Calculated properties

Calculations on Rh5Y6Gd2C12 (C2/m) with PBE+U yield a cell volume per atom of 15 Å^3/atom.